Calculated properties

| crystal | space group | case | theory | remark | result |
|---|---|---|---|---|---|
| ordered AlSb0.75As0.25 | P-43m | O on the Sb site, chemically ordered alloy, elemental reservoirs (Δμi = 0 for all species) | r2SCAN+rVV10 with HSE06 band edges | not checked against measurements | formation energy with Fermi level in mid gap -1.87 eV; most stable charge with Fermi level in mid gap -1 e |
| bixbyite Y2O3 | - | Si on the Y site neighboring Al on the Y site, charge -1, on the Y site with 6 O at 2.28 Å and the Y site with 6 O at 2.25 to 2.33 Å, atom: Si with 3 O at 1.73 to 1.81 Å, part of the defect | PBEsol ΔSCF on r2SCAN geometries | such values missed their lab check; the frozen core may make Si's shifts 10 to 20% too large | core-level Si 2p binding-energy shift (relative to Si on Y's site at charge +1) -2.09 eV |
| O vacancy close to the GaAs(110)/HfO2 interface | - | located 5.4 Å into the amorphous HfO2 film from interface 1, the upper (110) GaAs surface, bonded to 3 Hf atoms | HISS | one site in one model; shallow levels aren't counted; a lower structure may be missing | stable charge with the Fermi level at the VBM of GaAs 2 e; stable charge with the Fermi level at the CBM of GaAs 0.00 e |
| aqueous [Ce(C2H6O7P2)(OH)(H2O)5]⁺ ion | - | dodecahedral, singlet, ligand bound by 2 phosphoryl O, protonated at alcohol O and phosphoryl O ×2; ligand, in any protonation state: 1-hydroxyethane-1,1-diphosphonate | ωB97M-V/SMD//B3LYP-D4 with no outer waters | - | HOMO energy -10.028 eV; LUMO energy (may be a diffuse state) -1.783 eV; continuum solvation energy -590.9 kJ/mol; dipole moment (about the center of mass) 30.31 D |
| reaction HCOOH* → HCO* + OH* on Ru(0001) precovered with 1.3 dmpd per nm² | - | 1.59 nm² cell, dmpd: 2,4-dimethylpentadienyl | harmonic transition-state theory on optB88-vdW//rev-vdW-DF2 | the same calculation in rev-vdW-DF2 missed its lab check on clean surfaces' barriers; any barrier to entering the layer is left out | log10 of the reaction probability per collision from the gas (300 °C, if the layer doesn't block it) 0.0 |
| amorphous indium gallium oxide with an atomic In:Ga ratio of 2:1 | - | O atom (bonded to 3 In and 1 Ga; 3.45 Å from the defect) at an O vacancy (charge +2; the missing O was bonded to 4 In; nearest metals In at 2.1 Å, In at 2.2 Å, In at 2.4 Å, In at 2.7 Å and In at 3.2 Å) | DFT-r2SCAN | such values missed their lab check; a learned potential made the glass; the sign means little, as η is near 1 | quadrupole coupling C_Q of ¹⁷O 1.19 MHz; field-gradient asymmetry η 0.96 |
| a-SiO2 surface at a coverage of 4.1 OH/nm² | - | band of the bend of OH bonded to Si (mixed with the bend of OH bonded to Ru and Si; the lower in wavenumber of 2 such; one mode per cell) at the reacting site before the step O-H* + O-Ru(EtCp)* → (O)2Ru* + EtCpH (earlier: Ru(EtCp)(dmpd) binds at O-H and loses dmpd as Hdmpd; dmpd = 2,4-dimethylpentadienyl), cell area 1.5 nm² | DFT-PBEsol | not checked against measurements; one small patch, and a learned potential made the glass; rough, from few k-points | infrared intensity (per cell, summed over both in-plane directions) 260 km/mol |
| single silver adatom on a bare GaAs(110) surface | - | - | transition-state theory on PBEsol with r2SCAN+rVV10's prefactor | the same calculation in r2SCAN+rVV10 missed its lab check on barriers; the prefactor is assumed, and may be tenfold off; only a scale, as the barrier is under 3 kT | rate per path of hopping in the easiest direction (100 °C) 8.3e+10 s⁻¹; rate per path of hopping in the easiest direction (250 °C) 1.8e+11 s⁻¹; rate per path of hopping in the easiest direction (400 °C) 2.8e+11 s⁻¹ |
| rhenium-doped 2H-WSe2 (P63/mmc) at a doping concentration of 2.0×10²¹ cm⁻³ (12.5% of W sites) | - | bulk layered crystal, periodic neutral dopants, undoped r2SCAN+rVV10 lattice, site symmetry mm2, no SOC | HSE06 on r2SCAN+rVV10 geometries | not checked against measurements; another form is close in energy, and other methods may prefer it; its carriers are neither clearly free nor bound | mean energy of the minority-spin Re d level in the conduction band (above the valence band edge) 2.52 eV; bottom of the minority-spin Re d level in the conduction band (above the valence band edge) 2.09 eV; top of the minority-spin Re d level in the conduction band (above the valence band edge) 2.99 eV; filling of the minority-spin Re d level in the conduction band 0.0 %; share on Re of the minority-spin Re d level in the conduction band 35 % |
| V–O bond cleavage in VO(OH)2-OVO(OH)2 (a cluster model of V2O5) by HF together with H3O⁺ in aqueous solution | - | 3 extra explicit H2O, [preassociated etchant] = 1 M, via initial coordination of the entering group to the metal | ωB97M-V/C-PCM//B3LYP-D4 | this method missed its lab check; the metal has fewer neighbors than in many solids, so may react far more easily than its film; the metal may hold too few waters; ωB97M-V's barriers on metals are below measured ones; forms with a further bridge, which can be much lower, were left out | Gibbs energy barrier at 25 °C (largest rise from the reactants or any minimum reached first) 50.0 kJ/mol; log10 of the Eyring rate per bond in s⁻¹ (25 °C, 1 mol/L of preassociated etchant) 4.0 |
| bare GaN(10-10) | - | C atom (in CH3; bonded to 3 H, and to Ga of the surface; one of 2 alike) of reacted AlMe3 (split into CH3Al (on Ga and N) and 2 × CH3 (on Ga)), coverage 1.01 per nm² | r2SCAN+rVV10 | other products may be lower | bond length C-H 1.09 Å; bond length C-Ga (to the surface) 1.98 Å; height above the adsorbate-free surface's top heavy atom 2.0 Å |
| single aluminum adatom at an A-type step, with its square microfacet, on Ir(111) | - | - | RPBE | the same calculation in r2SCAN+rVV10 missed its lab check on metal adatoms | adsorption energy at the step's foot, from the free atom (negative if bound) -5.269 eV |